DFT results

| Crystal | Symmetry | Case | expt. | Functional | Remark | Result |
|---|---|---|---|---|---|---|
| tetragonal SrTe<sub>3</sub> | P4/mbm, tetragonal | - | - | PBEsol | without LO-TO splitting | highest zone-center phonon 155 cm⁻¹ |
| zinc-blende ZnSe | F-43m, cubic | biaxial ε<sub>∥</sub> = -1%, (110) plane | unstrained ZnSe (F-43m): band gap 2.7 eV (bulk) | TM | - | calculated smallest direct gap 1.605 eV |
| tetragonal SrAcAlO<sub>4</sub> | I4mm, tetragonal | - | - | SevenNet-0+D3(BJ) (machine-learned potential) | - | bulk modulus 147 GPa |
| tetragonal Hf<sub>2</sub>Nb<sub>2</sub>Zn | I4/mmm, tetragonal | - | - | r²SCAN | - | volume 19 Å³ per atom |
| ZrWNb2N4 | P3m1 | - | - | PBEsol | without LO-TO splitting | highest zone-center phonon 651 cm⁻¹ |
| tetragonal Sr<sub>2</sub>F<sub>2</sub>ClBr | P4mm, tetragonal | - | - | WC | - | calculated smallest direct gap 5.392 eV |
| orthorhombic CsAuMgTe<sub>2</sub> | Cmme, orthorhombic | - | - | SevenNet-0 (machine-learned potential) | without LO-TO splitting | highest zone-center phonon 241 cm⁻¹ |
| monoclinic Na<sub>2</sub>In<sub>2</sub>S<sub>3</sub>Se | C2, monoclinic | in the Ag<sub>2</sub>In<sub>2</sub>S<sub>3</sub>Se lattice | - | PBEsol | - | lowest optical phonon at the zone centre (negative if imaginary) 20.98 cm⁻¹ |
| hexagonal Y<sub>5</sub>Mg | P-6m2, hexagonal | in the Ca<sub>5</sub>Mg lattice | - | r²SCAN | - | mean distance to the nearest neighbour 3.797 Å; mean distance from the Y site to its 12 nearest neighbours 3.840 Å |
| orthorhombic Cu<sub>2</sub>GeSSe<sub>2</sub> | Imm2, orthorhombic | - | - | AM05 | - | density of states within about 0.2 eV of the Fermi level 0.178 states/eV per atom |
| orthorhombic WGa<sub>3</sub> | Pmm2, orthorhombic | - | - | PBEsol | without LO-TO splitting | highest zone-center phonon 227 cm⁻¹ |
| cubic Ca<sub>8</sub>N<sub>4</sub>Se | F-43m, cubic | - | - | PBEsol+D3(BJ) | - | calculated band gap 0.7 eV |